First-principles data

## a free-standing (010) film of 6 cation layers cut from polar orthorhombic (Pca21) Hf0.5Zr0.5O2, polar axis c, Hf and Zr in alternate planes, with 1 HF taken up on each face per 27 Å² cell
HSE06 on r2SCAN+rVV10 geometries results
remark: this method missed its lab check; sensitive to the arrangement of H; the k-mesh can miss a band edge
ionisation energy from the bulk band edge (mean of both faces): 9.12 eV

## slab model of the monoclinic HfO$_{2}$ (001) surface (P21/c, free-standing, 8 cation layers), 2 O per face in a 26 Å² surface unit cell, each replaced with 2 F
HSE06 on r2SCAN+rVV10 geometries results
remark: this method missed its lab check; the k-mesh can miss a band edge
ionisation energy from the bulk band edge (mean of both faces): 10.33 eV

## suspended 8-cation-layer-thick TiO$_{2}$ membrane cut parallel to the (100) plane of anatase (I41/amd), bare surfaces
r2SCAN+rVV10 results
remark: not checked against measurements; the k-mesh can miss a band edge
two-surface average ionization energy (IE): 7.38 eV
mean electron affinity of the two faces: 4.75 eV
calculated E$_{gap}$ (counting any surface states): 2.62 eV

## a free-standing (001) film of 8 cation layers cut from tetragonal (P42/nmc) ZrO2, indexed on a 3.6 × 3.6 × 5.2 Å cell, bare
r2SCAN+rVV10 results
remark: the same calculation in HSE06 missed its lab check; the k-mesh can miss a band edge
ionisation energy from the bulk band edge (mean of both faces): 8.15 eV

## free-standing rock-salt (Fm-3m) MgO(100) slab with 5 cation layers, bare surfaces
r2SCAN+rVV10 results
remark: the same calculation in HSE06 missed its lab check; the k-mesh can miss a band edge
ionisation energy from the bulk band edge (mean of both faces): 5.46 eV

## a free-standing (101) film of 6 cation layers cut from tetragonal (P42/nmc) ZrO2, indexed on a 3.6 × 3.6 × 5.2 Å cell, bare, doped with 1 Al for Zr and 1 interstitial H per 45 Å² cell, dopants in the middle layers
r2SCAN+rVV10 results
remark: not checked against measurements; the doped film is only metastable; the k-mesh can miss a band edge
ionization potential (IP) at the face with the higher vacuum level: 7.15 eV
ionization energy of the surface with the lower vacuum level: 7.03 eV
higher-vacuum-level-side electron affinity: 2.91 eV
depth of the conduction band minimum below the lower of the two surface vacuum levels: 2.79 eV
calculated E$_{gap}$ (counting any surface states): 4.24 eV

## unsupported (001) slab of rutile SnO$_{2}$ (space group P42/mnm) containing 7 cation layers, bare surfaces
one-shot HSE06 on r2SCAN+rVV10 orbitals and geometries results
remark: this method missed its lab check; the k-mesh can miss a band edge
ionisation energy from the bulk band edge (mean of both faces): 7.52 eV

## ($\bar{2}$01)-oriented freestanding β-Ga$_{2}$O$_{3}$ (C2/m) film 6 cation layers thick, hkl for a 12.2 × 3.0 × 5.8 Å cell, 2×1 in-plane cell, +2 NH$_{3}$ per face per 45 Å²
one-shot HSE06 on r2SCAN+rVV10 orbitals and geometries results
remark: not checked against measurements; sensitive to the arrangement of H; the k-mesh can miss a band edge
two-surface average ionization energy (IE): 5.36 eV
mean electron affinity of the two faces: 1.15 eV
calculated E$_{gap}$ (counting any surface states): 4.20 eV